Crystal	Theory	Remark	E_segr vs the solute in its ground-state site in bulk Ru (<0 = bound) [eV]
H diffusion along the (21-31) twin boundary in hcp Ru	RPBE	the same calculation in r2SCAN missed its lab check	-0.37